DFT results

With SevenNet-0 (machine-learned potential), we obtain for monoclinic WVZr4N6 (C2/m, no. 12) (remark: not the ground state; doubtful: the cell and its end members may not have kept one structure) an energy of mixing from Zr2VN3 and Zr2WN3 in the Immm structure of -12.45 meV/atom.